Computed values

DD-PBE0 gives interstitial H in amorphous In-Y oxide (In:Y = 5:1) (mean over sites) (remark: a learned potential made the glass; not checked against measurements; only 4 of 12 sites gave a value; a larger cell would probably lower r2SCAN's barrier at some sites) a lowest activation energy for one-step transfer of H from metal to oxygen forming OH, charge -1 of 1.06 eV.
r²SCAN predicts that F on O's site in amorphous In-Ga-Zn oxide (In:Ga:Zn = 3:1:1) (mean over sites) (remark: a learned potential made the glass; not checked against measurements; a lower hop is often missed; one hop doesn't show how mobile it is) has a lowest single-hop migration barrier of F, charge +1 of 1.51 eV.
DD-PBE0 gives amorphous indium gallium zinc oxide (In:Ga:Zn = 1:1:2 in atomic ratio) with interstitial oxygen (mean over sites) (remark: a learned potential made the glass; not checked against measurements; it may sooner change its charge at some sites; a lower hop is often missed) a lowest single-hop barrier (charge -2, the spare oxide ion moves on) of 0.91 eV.
HSE06 (relaxed in HSE06) predicts that one Cl atom replacing one O atom in amorphous In-Ga-Zn oxide (In:Ga:Zn atomic ratio 1:2:1) (mean over sites) (remark: a learned potential made the glass; not checked against measurements; a lower hop is often missed; one hop doesn't show how mobile it is) has a lowest single-hop migration barrier of Cl, charge +1 of 2.15 eV.
HSE gives missing oxygen atom in an amorphous InGaZnO<sub>4</sub> network quenched at 3 K/ps (mean over 4 sites with 2 In + 1 Ga + 1 Zn around the O site) (remark: a learned potential made the glass; not checked against measurements) a minimum one-hop energy barrier for vacancy migration, charge +2 of 0.62 eV.
HSE predicts that a molecule of O<sub>2</sub> occupying an interstice in an amorphous oxide of Ga and Zn in the atomic ratio 2:1 (mean over sites beside voids) (remark: a learned potential made the glass; not checked against measurements; it may sooner change its charge at most sites; a lower hop is often missed; one hop doesn't show how mobile it is) has a lowest single-hop diffusion barrier for O<sub>2</sub> (q = 0) of 1.55 eV.
r²SCAN predicts that F_i in a-In-Zn-O (In:Zn = 5:1) (mean over sites) (remark: a learned potential made the glass; not checked against measurements; a lower hop is often missed; one hop doesn't show how mobile it is) has a lowest single-hop migration barrier of F, charge -1 of 0.98 eV.
HSE gives interstitial H in amorphous Ga-Sn-Zn oxide (Ga:Sn:Zn = 1:2:4) (mean over 3 sites with 1 Ga + 1 Zn around the site) (remark: a learned potential made the glass; not checked against measurements) a lowest E<sub>m</sub> for one H jump from metal to metal, charge -1 of 1.08 eV.
HSE predicts that O_i in a-In-Zn-O (In:Zn = 1:1) (mean over sites) (remark: a learned potential made the glass; not checked against measurements; it may sooner change its charge at most sites; a lower hop is often missed) has a lowest single-hop barrier (charge 0, the O-O bond passes to another pair of O) of 1.55 eV.
HSE gives interstitial H in amorphous In-Hf-Zn oxide (In:Hf:Zn = 3:1:2) (mean over 3 sites with 1 In + 2 Zn around the hydroxyl's O) (remark: a learned potential made the glass; not checked against measurements) a lowest single-hop oxygen-to-oxygen proton migration barrier, charge +1 of 0.78 eV.
HSE06 (relaxed in HSE06) gives an O vacancy holding one H in amorphous In-W oxide (In:W = 5:1) (mean over sites) (remark: a learned potential made the glass; not checked against measurements; in r2SCAN it would probably ionise first at some sites) a lowest activation energy for one-step transfer of H from metal to oxygen forming OH, charge +1 of 1.15 eV and a lowest E<sub>m</sub> for one H jump from metal to metal, charge +1 of 1.25 eV.
HSE gives interstitial O in amorphous In-Ga-Zn oxide (In:Ga:Zn = 3:1:2) (mean over sites) (remark: a learned potential made the glass; not checked against measurements; it may sooner change its charge at some sites; a lower hop is often missed; the sites that gave a value needn't be typical) a lowest single-hop barrier (charge -2, the spare oxide ion moves on) of 0.64 eV.
HISS gives fluorine substituting for oxygen in amorphous Ga<sub>2</sub>O<sub>3</sub> (mean over sites) (remark: a learned potential made the glass; not checked against measurements; a lower hop is often missed; one hop doesn't show how mobile it is) a lowest single-hop migration barrier of F, charge +1 of 1.46 eV.
HSE predicts that H_i in a-In-Ge-O (In:Ge = 5:1) (mean over 4 sites with 1 Ge around the site) (remark: a learned potential made the glass; not checked against measurements; in r2SCAN it would probably ionise first at some sites) has a lowest E<sub>m</sub> for one H jump from metal to metal, charge -1 of 0.68 eV.
HSE predicts that an O vacancy holding one H in amorphous In-Si oxide (In:Si = 5:1) (mean over 4 sites with 4 In around the site) (remark: a learned potential made the glass; not checked against measurements; in r2SCAN it would probably ionise first at some sites) has a lowest activation energy for one-step transfer of H from metal to oxygen forming OH, charge +1 of 0.75 eV.
HSE predicts that amorphous indium gallium zinc oxide (In:Ga:Zn = 2:3:1 in atomic ratio) with interstitial fluorine (mean over sites) (remark: a learned potential made the glass; not checked against measurements; a lower hop is often missed; one hop doesn't show how mobile it is) has a lowest single-hop migration barrier of F, charge -1 of 1.09 eV.
HISS gives a molecule of N<sub>2</sub> occupying an interstice in an amorphous oxide of Ga and Zn in the atomic ratio 1:2 (mean over sites beside voids) (remark: a learned potential made the glass; not checked against measurements; a lower hop is often missed; one hop doesn't show how mobile it is) a lowest single-hop diffusion barrier for N<sub>2</sub> (q = 0) of 1.69 eV.
HISS predicts that interstitial O in amorphous In-Zn oxide (In:Zn = 1:3) (mean over sites) (remark: a learned potential made the glass; not checked against measurements; it may sooner change its charge at most sites; a lower hop is often missed) has a lowest single-hop barrier (charge 0, the O-O bond passes to another pair of O) of 1.81 eV.
HSE06 (relaxed in HSE06) gives Cl_i in a-In-Zn-O (In:Zn = 1:2) (mean over sites) (remark: a learned potential made the glass; not checked against measurements; a lower hop is often missed; one hop doesn't show how mobile it is; the sites that gave a value needn't be typical) a lowest single-hop migration barrier of Cl, charge -1 of 1.04 eV.
DD-PBE0 gives amorphous indium gallium zinc oxide (In:Ga:Zn = 1:3:2 in atomic ratio) with interstitial fluorine (mean over sites) (remark: a learned potential made the glass; not checked against measurements; a lower hop is often missed; one hop doesn't show how mobile it is) a lowest single-hop migration barrier of F, charge -1 of 1.16 eV.
HSE predicts that vacant O site in amorphous In–Ga–Zn oxide (In:Ga:Zn = 4:2:3) (mean over 4 sites with 2 In + 1 Ga + 1 Zn around the O site) (remark: a learned potential made the glass; not checked against measurements) has a minimum one-hop energy barrier for vacancy migration, charge +2 of 0.47 eV.
HSE predicts that vacant O site in amorphous In–Ga–Zn oxide (In:Ga:Zn = 2:1:3) (mean over 4 sites with 1 In + 1 Ga + 2 Zn around the O site) (remark: a learned potential made the glass; not checked against measurements) has a minimum one-hop energy barrier for vacancy migration, charge +2 of 0.66 eV.